DFT results

When a Si atom (bonded to 4 O at 1.58 to 1.65 Å; 2.9 Å into the amorphous SiO2 from the SiO2/HfO2 interface nearest the channel's lower face) in a stack of HfO2/N-incorporated SiO2 on (001) silicon is calculated with hybrid DFT (HSE06) (remark: one small model of the interface), the ground-state intrinsic atomic orbital (IAO) charge on the silicon atom is 1.79 e.
We ran RPBE//r²SCAN+rVV10 on the etch step (*Si)2SiF2 → the surface without it + SiF2(g) (SiF2 leaving; once the site has reacted with 1 F2) on Si(100)-(2×1), with one F on each dimer atom (1.18 nm² cell) (remark: r2SCAN+rVV10 missed its lab check on desorption) and found that its reaction energy including product desorption is 1.97 eV and its desorption energy of the product molecule is -0.12 eV.
We ran harmonic transition-state theory on r²SCAN+rVV10//rev-vdW-DF2 on *Rh(CH2CHCH2)3 → *Rh(CH2CHCH2)2(CH2CHCH) + *H over Rh(111) (remark: the same calculation in rev-vdW-DF2 missed its lab check on barriers; it probably has a faster way to split; the slab's lower magnetic state isn't used) and found that its log10 k_f(200 °C) in s⁻¹ is 8.6, its log10 k_f(300 °C) in s⁻¹ is 9.4, its log10 k_f(400 °C) in s⁻¹ is 9.9, its log10 k_b (s⁻¹ per site, unit coverages) at 300 °C is -14.2 and its log10 of the fraction of gas-phase collisions with the surface that lead to reaction at 300 °C is 0.0.
When H_i point defect near the interface of a-HfO2 on a-In2O3 (distance to interface 2 = 3.0 Å, in a-HfO2, CN(O) = 1 at q = +1, CN(Hf) = 3 at q = -1, E_F - E_VBM(a-In2O3) = 0, μ referenced to H2 molecules) is calculated with hybrid DFT (HSE06) (remark: one site in one model; not checked against measurements), the ΔE_f, charge state +1 is -2.73 eV.
When the dissociation of Al(CH3)3* into Al(CH3)2* and CH3* on the Al/Ni-terminated NiAl(110) surface precovered with 22.4 Ni atoms per nm² (in-plane cell area 0.94 nm²) is calculated with harmonic transition-state theory on rev-vdW-DF2 (remark: this method missed its lab check on clean surfaces' barriers; the surface itself rearranges; may be too fast, as any rise to the separated fragments isn't counted), the log10 of the fraction of gas-phase collisions with the surface that lead to reaction at 300 °C is 0.0.
When the etch step (*O)3SiF + HCOOH(g) → (*O)2SiF(OCHO) + *OH (HCOOH breaking the Si-O back bond) on a-SiO2 with 4.1 surface OH sites per nm² (Si site with initial bond lengths Si-F 1.59 Å and Si-O 1.60, 1.61, 1.63 Å, breaking the 1.63 Å bond, 1.45 nm² cell) is calculated with r²SCAN+rVV10 (remark: this method missed its lab check on barriers; one patch of a glass that a learned potential made; one site of one small amorphous model; the reference surface relaxed to a lower form; the surface is metastable, as it has a lower form), the activation energy E_a with respect to the adsorbed reactant state is 1.15 eV, the transition-state energy minus the sum of the isolated reactant energies is 0.31 eV and the reverse barrier height is 1.21 eV.
When vacancy-compensated Mg-doped Pca2₁ HfO2, Mg on 3.12% of cation sites and vacancies on 1.56% of O sites ((001) layer under equibiaxial strain of -2%, one Hf31MgO63 special quasi-random cell, domain-wall-free switching through Pbcm with oxygen displaced across the cation layers) is calculated with HSE06 on r²SCAN+rVV10 geometries, the calculated energy gap (at the transition state) is 5.14 eV.
We ran r²SCAN-D4//ωB97X-D3(BJ) on the reactant complex of the gas-phase reaction Si(CH3)3(NHSi(CH3)3) + cyclo[OSiH2OSiH2] → Si(CH3)3(NHSiH2OSiH2OSi(CH3)3) (singlet; second reactant: a molecular model of a siloxane ring of two Si; surface modeled: silica) (remark: not checked against measurements) and found that its H_rel (298 K, separated reactants as zero) is -21.1 kJ/mol.
When subsurface interstitial O under the Pd(111) surface (1.7 O atoms/nm², most stable site up to 2.15 Å deep) is calculated with r²SCAN+rVV10 on rescaled rev-vdW-DF2 geometries (remark: the same calculation in rev-vdW-DF2 missed its lab check on pure metals), the absorption energy (O referenced to gas-phase H2O − H2, negative = exothermic) is 2.88 eV and the energy difference ΔE with respect to O at the surface adsorption site is 2.00 eV.
When a surface Si atom (bonded to 5 N; 3.0 Å below the adsorbate-free surface's top heavy atom) beside reacted benzaldehyde (inserted into a surface Si-N bond) on a-Si3N4 with 4.3 NH2 sites and 4.3 NH sites per nm² of surface (surface coverage 0.86 nm⁻²) is calculated with PBEsol ΔSCF on r²SCAN+rVV10 geometries (remark: its lab check passed, but had no case like this; one small patch, and a learned potential made the glass; the surface is metastable, as it has a lower form; other products may be lower), the silicon 2p3/2 ionisation energy referred to the adsorbate-free surface's vacuum level after calibration against a single measured line is 105.47 eV and the Si 2p3/2 relative binding energy (substrate line set to zero) is 0.36 eV.
When the reaction Ru(acac)2(CO)2(g) + SiH3CH3(g) → RuSi(s) + 7/5 CH2CCCCH2(g) + 6 CO(g) + 36/5 H2(g) (acac: acetylacetonate) is calculated with optB88-vdW//rev-vdW-DF2 (remark: this method missed its lab check, putting depositions too far uphill), the reaction energy (electronic) is 13.25 eV, the Gibbs free energy change at 200 °C for gaseous reactants and products each at 1 bar is 2.94 eV, the Gibbs free energy change at 300 °C for gaseous reactants and products each at 1 bar is 1.16 eV and the Gibbs free energy change at 400 °C for gaseous reactants and products each at 1 bar is -0.62 eV.
When the gas-phase dissociative ionization e⁻ + YCl2(NEtMe) → YCl2⁺ + NEtMe + 2 e⁻ is calculated with ωB97M-V//ωB97X-D3(BJ) (remark: not checked against measurements), the thermochemical threshold E_th(0 K) is 10.36 eV.
We ran transition-state theory on CCSD(T)//PBE0-D3(BJ) on the gas-phase reaction Ru(EtCp)Et(CO)2 + SiH4 → Ru(EtCp)H(CO)2 + SiH3Et (remark: not checked against measurements; oxidative addition wasn't searched) and found that its log10 of the pseudo-first-order rate constant in s⁻¹ at 100 Pa of co-reactant and 200 °C is -32.4, its log10 of the pseudo-first-order rate constant in s⁻¹ at 100 Pa of co-reactant and 300 °C is -26.3 and its log10 of the pseudo-first-order rate constant in s⁻¹ at 100 Pa of co-reactant and 400 °C is -22.0.
We ran RPBE + harmonic transition-state theory on rescaled rev-vdW-DF2 geometries and vibrations on inward hopping of H atoms at the stepped (321) facet of Mo (the most weakly bound atom of an adsorbed layer of 10.8 H atoms/nm² (6 per cell), with the others left on the surface, from its most stable site on the surface to that up to 2.15 Å deep, no tunneling) (remark: not checked against measurements; a lower route may have been missed) and found that its log₁₀ k (T = 200 °C, k in s⁻¹) is -1.3, its log₁₀ k (T = 300 °C, k in s⁻¹) is 1.2 and its log₁₀ k (T = 400 °C, k in s⁻¹) is 3.0.
When the zirconium vacancy adjacent to substitutional tungsten on the hafnium site (V_Zr–W_Hf) in HfZrO4 (space group #7) (ordered alloy, ground-state structure in each charge state) is calculated with DD-r²SCAN (remark: not checked against measurements), the (3-/2-) triple acceptor level above the valence band is 3.86 eV, the pressure coefficient of ε(-2/-3) − E_V is 0 meV/GPa and the d[E_C − ε(-2/-3)]/dP is 13 meV/GPa.
When an O atom (bonded to 2 In, 1 Ga and 1 Zn; 3.47 Å from the defect) at interstitial H (charge -1; as a hydroxyl; nearest metals Zn at 2.2 Å, Zn at 2.3 Å, Ga at 2.4 Å, In at 2.7 Å and In at 3.0 Å) in amorphous InGaZnO4 is calculated with DFT (r2SCAN) (remark: not checked against measurements; a learned potential made the glass; it may ionize in a larger cell; metals trap two of the electrons, and in HSE06 such forms are almost never as stable as charge +1; includes a lasting rearrangement of the glass; without the cell's charged background, about 0.2 eV higher per unit of positive charge; with the core hole its sign may differ), the O 1s binding energy shift without final-state effects, relative to the O average in the defect-free film is 0.08 eV and the change in the atom's initial-state O 1s binding energy on introducing the defect is -0.13 eV.
We ran r²SCAN+rVV10 on a full inhibitor layer of 1-octanethiol (bound by OctSH → C8H17S* + ½ H2) on bare Cu(111) (1.48 nm² cell, 6.1 molecules per nm²) (remark: this method missed its lab check on layers' densities and losses) and found that its mean per-molecule reaction energy (ΔE) is -1.91 eV and its ΔE for re-adding the most weakly bound molecule to the layer is -2.49 eV.
When *CH3CHC(O)CHCHCHCH → *CH3CHC(O)CHCHCHC + *H over Ir(111) is calculated with RPBE//rev-vdW-DF2 (remark: not checked against measurements), the energy of reaction with all species adsorbed separately is 0.01 eV.
When the aqueous half-reaction [MoO2F3(H2O)]⁻ + H⁺ + e⁻ ⇌ [MoOF3(OH)(H2O)]⁻ is calculated with ωB97M-V/C-PCM//B3LYP-D4 with no outer waters (remark: the same calculation in ωB97M-V/SMD missed its lab check), the standard reduction potential vs. SHE is 0.34 V.
When the carbon vacancy adjacent to substitutional germanium on the silicon site (V_C–Ge_Si) in 4H-SiC (4H polytype, charge -1, spin 1/2, on the hexagonal site of C and the hexagonal site of Si, about C1 symmetry, nucleus: Si with 3 C at 1.91 to 2.02 Å and 1 Si at 2.56 Å, 2.96 Å from the atom with the most spin) is calculated with r²SCAN on HSE06 geometries (remark: the isotropic part lacks core polarization), the isotropic hyperfine constant a(²⁹Si) is 11.2 MHz and the anisotropic ²⁹Si hyperfine constant b (A∥ = a + 2b) is -2.35 MHz.
We ran DFT (r2SCAN) on an O atom (bonded to 2 In, 1 Ga and 1 Zn; 2.93 Å from the defect) at an O vacancy holding one H (charge +1; as H on metal; the missing O was bonded to 1 Ga and 3 Zn; nearest metals Zn at 1.7 Å, Zn at 1.9 Å, Zn at 2.1 Å, Ga at 2.7 Å and In at 3.5 Å) in amorphous In-Ga-Zn oxide (In:Ga:Zn = 1:2:1) (remark: such values missed their lab check; a learned potential made the glass) and found that its NQCC C_Q for ¹⁷O is -2.26 MHz and its asymmetry parameter η of the electric field gradient tensor is 0.61.
When the aqueous cleavage of the Si-O bond of Si(C2H5)(OH)2-OSiH3 (a cluster model of a low-k film or a silane's monolayer) by H3PO4 (3 added explicit waters, c(etchant) = 1 mol/L, along the associative path) is calculated with ωB97M-V/SMD//B3LYP-D4 (remark: this method missed its lab check; the change with temperature is unreliable), the Gibbs free energy of activation ΔG‡ at 80 °C for the greatest climb from the reactants or any previously reached minimum is 94.5 kJ/mol, the log10 of the pseudo-first-order Eyring rate constant per bond in s⁻¹ at 80 °C and 1 mol/L etchant is -1.1, the Gibbs free energy of activation ΔG‡ at 160 °C for the greatest climb from the reactants or any previously reached minimum is 111.0 kJ/mol and the log10 of the pseudo-first-order Eyring rate constant per bond in s⁻¹ at 160 °C and 1 mol/L etchant is -0.4.
When Ti on Ga's site in wurtzite GaN (space group P63mc) (net spin 0 μB at charge +1 and 1 μB at charge 0) is calculated with DFT (r2SCAN) (remark: one charge would lose its carrier to a band; such barriers missed their lab check, and real ones can be far lower), the electron capture barrier E_b (classical, CCD, initial charge state q = +1) is 0.34 eV and the hole capture barrier E_b (classical, CCD, initial charge state q = 0) is 1.77 eV.
When polar orthorhombic (Pca21) Hf0.5Zr0.5O2 with Al on 12.5% of the cation sites, Ce on 6.25% of the cation sites and compensating vacancies on 3.12% of the O sites (stress-free, one quasi-random Hf13Zr13Al4Ce2O62 cell) is calculated with r²SCAN+rVV10, the mass density is 7.624 g/cc and the effective polar phonon frequency ω_eff is 276 1/cm.
When a free-standing 0.68 nm thick (110) film of WSi2 (space group I4/mmm) (3 atomic layers, with 5.6 Cl atoms/nm² adsorbed in an ordered layer on the top face) is calculated with PBEsol on rescaled r²SCAN geometries (remark: not checked against measurements), the adsorption energy per Cl atom relative to ½ Cl2 (negative = bound, no ZPE) is -2.11 eV.
When gaseous VOBr⁺ (doublet, cation of: bromooxovanadium) is calculated with ωB97X-D3(BJ), the zero-point energy is 0.113 eV.
We ran LC-ωPBE-D3(BJ)/SMD//B3LYP-D4 on the aqueous Si(OSiH3)(GeH3)2-GeH3 + HO2⁻ reaction (oxidation at the Si–Ge bond, cluster model of SiGe under native oxide) (3 additional explicit water molecules, 1 M etchant, stepwise oxidation) (remark: this method missed its lab check; rough, as its top isn't a saddle; ωB97M-V's barriers for Ge and SiGe are far above those from measured etch rates) and found that its Gibbs free energy of activation ΔG‡ at 25 °C for the greatest climb from the reactants or any previously reached minimum is 42.1 kJ/mol and its log10 of the pseudo-first-order Eyring rate constant per bond in s⁻¹ at 25 °C and 1 mol/L etchant is 5.4.
When In substituting for one Si atom in the outermost atomic layer of Si-terminated NiSi2(111) is calculated with rev-vdW-DF2, the In z-coordinate relative to the top atoms of the clean slab (positive towards vacuum) is 0.65 angstrom, the Δr(In) relative to the lattice site is 0.65 angstrom, the closest indium–nickel contact distance is 2.65 angstrom, the closest indium–silicon contact distance is 3.03 angstrom, the Bader effective charge of In is 0.43 e and the max. host atom displacement is 0.05 angstrom.
We ran ωB97M-V//ωB97X-D3(BJ) on gaseous MoO2H (name: hydridodioxomolybdenum) and found that its contribution of molybdenum 4d atomic orbitals to the molecular orbital holding the excess electron in the relaxed anion is 73 %, its contribution of oxygen 2p atomic orbitals to the molecular orbital holding the excess electron in the relaxed anion is 20 %, its fraction of the relaxed anion's excess-electron orbital outside the occupied free-atom shells is 7 % and its root-mean-square orbital radius r_rms of the excess electron (relaxed anion) is 1.4 angstrom.
When the reaction Cl* + H* → HCl(g) (recombinative desorption) at neighbouring atoms of two dimers in one row (Si-Cl and Si-H) on Si(001)-2×1 with H background coverage around the reaction site and one Sb atom just beneath that site (A = 2.36 nm² per surface cell) is calculated with RPBE//r²SCAN+rVV10 (remark: r2SCAN+rVV10 missed its lab check on barriers; its electronic state is in doubt), the overall barrier height, largest energy difference between any state and a later, higher one, counting desorption is 1.88 eV.
We ran scalar-relativistic PBE0 on a single gas-phase pair of neutral Te and Hf atoms (most stable electronic state found, E = 0 for the dissociated atoms) (remark: not checked against measurements) and found that its interatomic potential energy U(r) at r = 0.4 Å is 8195.4 eV, its interatomic potential energy U(r) at r = 0.45 Å is 5639.2 eV, its interatomic potential energy U(r) at r = 0.5 Å is 4004.4 eV, its interatomic potential energy U(r) at r = 0.6 Å is 2173.9 eV, its interatomic potential energy U(r) at r = 0.7 Å is 1241.6 eV and its interatomic potential energy U(r) at r = 0.8 Å is 731.5 eV.
When a 3-layer stack of α-In2Se3 (fourfold side down) in AbBcA CbBaC AbBcA stacking (anion positions in capital letters, lowest atomic plane first) is calculated with rev-vdW-DF2 with spin-orbit coupling (remark: not checked against measurements; rough, as the gap is nearly or fully closed), the ΔV (electrostatic potential averaged over atomic sites, layer 2 − layer 1, counted from the bottom) is -643.5 mV and the ΔV (electrostatic potential averaged over atomic sites, layer 3 − layer 2, counted from the bottom) is -599.5 mV.